Computed values

| compound | symmetry | case | method | remark | result |
|---|---|---|---|---|---|
| In2PSb | R3m | +2% biaxial strain in the (0001) plane | LDA (VWN) | doubtful | D(E) averaged from about 0.2 eV below to about 0.2 eV above EF 0.076 states/eV per atom |
| NbWAsP3 | Cm | at 4 GPa | r²SCAN+rVV10 | - | D(E) averaged from about 0.2 eV below to about 0.2 eV above EF 0.370 states/eV per atom |
| TiSSe | P3m1 | - | rev-vdW-DF2 | - | D(E) averaged from about 0.2 eV below to about 0.2 eV above EF 0.224 states/eV per atom; mean Fermi speed 3.461 10⁵ m/s |
| ZrReSe4 | - | 2D sheet | PBE | - | D(E) averaged from about 0.2 eV below to about 0.2 eV above EF 0.371 states/eV per atom |
| Ru5Ga3 | Cmmm | on the lattice of Ni5Ga3 | PBE | - | D(E) averaged from about 0.2 eV below to about 0.2 eV above EF 1.114 states/eV per atom; spin polarisation of the electronic states near the Fermi level 1.02 %; maximum spin magnetic moment on a single atom 0.335 μ_B |
| MgSnGe2Sb4 | Cm, No. 8 | +3% [010] uniaxial strain, lateral dimensions fixed | SCAN | - | D(E) averaged from about 0.2 eV below to about 0.2 eV above EF 0.379 states/eV per atom |
| NbWO4 | I-4m2, No. 119 | under biaxial strain of +1.6% in the (001) plane | MS2 | - | D(E) averaged from about 0.2 eV below to about 0.2 eV above EF 0.255 states/eV per atom |
| InAlO3 | Pm-3m | - | PBEsol | - | D(E) averaged from about 0.2 eV below to about 0.2 eV above EF 0.280 states/eV per atom |
| Mn2Cu3 | C2/m, No. 12 | under biaxial strain of +3% in the (001) plane | PBEsol | - | D(E) averaged from about 0.2 eV below to about 0.2 eV above EF 0.713 states/eV per atom; spin polarisation of the electronic states near the Fermi level -30.24 %; maximum spin magnetic moment on a single atom 3.127 μ_B; energy difference ΔE with respect to the unstrained lattice 8.430 meV/atom; average in-plane normal stress (+ tensile, − compressive) 3.543 GPa |
| HfTiSi2 | Amm2 | on the lattice of HfTiGe2 | PBEsol+SOC | - | D(E) averaged from about 0.2 eV below to about 0.2 eV above EF 0.524 states/eV per atom; mean Fermi speed 3.773 10⁵ m/s |
| β-Pt2Si | - | under biaxial strain of -1.2% in the (0001) plane | PBEsol | - | D(E) averaged from about 0.2 eV below to about 0.2 eV above EF 0.204 states/eV per atom; energy difference ΔE with respect to the unstrained lattice 2.316 meV/atom; average in-plane normal stress (+ tensile, − compressive) -2.289 GPa |
| MgHfHg6 | P-6m2, No. 187 | - | r2SCAN | - | D(E) averaged from about 0.2 eV below to about 0.2 eV above EF 0.453 states/eV per atom |
| Ge3C | P3m1, No. 156 | under biaxial strain of -1.6% in the (0001) plane | r2SCAN | - | D(E) averaged from about 0.2 eV below to about 0.2 eV above EF 0.154 states/eV per atom; energy difference ΔE with respect to the unstrained lattice 6.355 meV/atom; average in-plane normal stress (+ tensile, − compressive) -3.589 GPa |
| KNaTa2S6 | P4/mmm, No. 123 | - | LDA | doubtful | D(E) averaged from about 0.2 eV below to about 0.2 eV above EF 0.312 states/eV per atom |
| rock-salt NbC | Fm-3m, No. 225 | - | SCAN | - | D(E) averaged from about 0.2 eV below to about 0.2 eV above EF 0.351 states/eV per atom; mean Fermi speed 8.527 10⁵ m/s |
| NiIn2 | P-3m1, No. 164 | - | PBE | - | D(E) averaged from about 0.2 eV below to about 0.2 eV above EF 0.586 states/eV per atom; mean Fermi speed 6.243 10⁵ m/s |